Simulation summary

| crystal | symmetry | system | theory | remark | result |
|---|---|---|---|---|---|
| CsCl-type RhIn | - | point defect $\mathrm{Pb_{Rh}}$, on 1 of 16 sublattice sites | DFT-PBEsol | - | average DOS within approximately ±0.4 eV of the Fermi level 0.520 states/eV per atom |
| CaCo$_2$SiGe | I4mm | - | optB86b-vdW | - | average DOS within approximately ±0.4 eV of the Fermi level 0.532 states/eV per atom |
| YFe$_4$Ni$_8$ | C2/m | point defect $\mathrm{O_{i}}$ (q = 0), supercell size: 26 atoms | HISS | - | average DOS within approximately ±0.4 eV of the Fermi level 0.153 states/eV per atom; spin polarisation in the vicinity of the Fermi level 33.40 %; total magnetization of the cell 36.33 Bohr magnetons; max. atomic spin moment m$_s$ 3.380 Bohr magnetons |
| MnFe4Ni15 | P4/mmm | Cu substituting for Fe (site 2 of 2), 12.5% Cu | DFT-PBEsol | - | average DOS within approximately ±0.4 eV of the Fermi level 0.860 states/eV per atom; spin polarisation in the vicinity of the Fermi level -39.49 %; total magnetization of the cell 44.63 Bohr magnetons; max. atomic spin moment m$_s$ 3.184 Bohr magnetons |
| ordered Zr$_{0.75}$Ti$_{0.25}$Te$_2$ | C2/m | point defect $\mathrm{V_{Te}}$ (q = 0) (site 1 of 4), supercell size: 24 atoms | HSE03 | - | average DOS within approximately ±0.4 eV of the Fermi level 0.279 states/eV per atom |
| orthorhombic RuB$_2$ | - | point defect $\mathrm{Si_{Ru}}$, doped with 12.5% silicon | vdW-DF | - | average DOS within approximately ±0.4 eV of the Fermi level 0.265 states/eV per atom |
| Ti$_2$AlN | R3m | point defect $\mathrm{Al_{i}}$ (q = 0), supercell size: 28 atoms | DFT (LDA) | doubtful: the cell, or its vacuum, may be too small for this result | average DOS within approximately ±0.4 eV of the Fermi level 0.395 states/eV per atom |
| Sr$_2$Ag$_3$InGa$_4$ | P$\bar{4}$m2 | point defect $\mathrm{V_{Ag}}$ (q = 0) (5-fold site), supercell size: 30 atoms | HLE17 | - | average DOS within approximately ±0.4 eV of the Fermi level 0.511 states/eV per atom |
| Mo2N | Pmmn | - | DFT (r2SCAN) | - | average DOS within approximately ±0.4 eV of the Fermi level 0.387 states/eV per atom |
| NaCl-type GaTe | - | point defect $\mathrm{Si_{Ga}}$, on 1 of 27 sublattice sites | DFT (LDA) | doubtful | average DOS within approximately ±0.4 eV of the Fermi level 0.478 states/eV per atom |
| CrCoAl5 | P4/mmm | - | DFT-PBEsol | - | average DOS within approximately ±0.4 eV of the Fermi level 0.474 states/eV per atom; spin polarisation in the vicinity of the Fermi level 11.80 %; max. atomic spin moment m$_s$ 2.381 Bohr magnetons |
| In$_4$BiTe$_3$ | I4/mmm | point defect $\mathrm{V_{In}}$ (q = 0) (next to 1 Bi and 5 Te), supercell size: 32 atoms | HISS | - | average DOS within approximately ±0.4 eV of the Fermi level 0.269 states/eV per atom |
| MgWPt$_2$ | P4/mmm | - | MS0 | - | average DOS within approximately ±0.4 eV of the Fermi level 0.483 states/eV per atom |
| Hf3VTe8 | R-3m | - | r2SCAN+D3(BJ) | doubtful | average DOS within approximately ±0.4 eV of the Fermi level 0.505 states/eV per atom; max. atomic spin moment m$_s$ 0.000 Bohr magnetons |
| Mo4Al3 | I4/mmm | neutral Mo vacancy (next to 6 Al and 8 Mo), 35-atom cell | DFT (LDA) | - | average DOS within approximately ±0.4 eV of the Fermi level 0.600 states/eV per atom |
| MgAg$_2$TeSe$_4$ | Imma | point defect $\mathrm{Se_{Ag}}$ (q = 0) (site 1 of 2), supercell size: 32 atoms | DFT-PBEsol | doubtful | average DOS within approximately ±0.4 eV of the Fermi level 0.317 states/eV per atom |